In3GaSe3S (Pm), sheet, 2 layers by PBE+D3(BJ) → electron effective mass m* 0.16 m₀
Nb6AlIn (Pm-3), neutral aluminum vacancy, vs. pure elements, 32 atoms/cell by DFT (r2SCAN) → formation energy E_f 4.28 eV
GaAlN2 (Cm), neutral gallium antisite on the aluminum site (site 3 of 3), 48-site supercell by r²SCAN+D3(BJ)-ATM → computed maximum gap around the Fermi energy 3.437 eV, computed occupied-unoccupied gap 3.437 eV
BiSb3Se6, substitutional titanium impurity at the antimony site (site 1 of 3) in a sheet, 1 out of 6 by DFT-LDA (remark: doubtful) → WF 4.94 eV
ZnCdHg8S10 (C222) by DFT (PBE) → formation energy -0.24 eV atom⁻¹
ilmenite-type LiNbO3 (R-3) by PBE0 → computed E_g 6.13 eV [experiment: LiNbO3 (trigonal, R3c): band gap = 4.2 eV (single crystal)]
Na2TaNbO6 (R3) by DFT (r2SCAN) (remark: doubtful: it includes the strain energy of another functional's geometry) → formation energy -2.86 eV atom⁻¹
TiCl3, Sn substituting for Ti in a sheet, 12.5% Sn by DFT (PBE) → geometric thickness (center to center of the outermost atoms) 2.875 angstrom, average of the 6 shortest interatomic distances from the doping site 2.752 angstrom, ΔA_atom/A_atom 5.522 %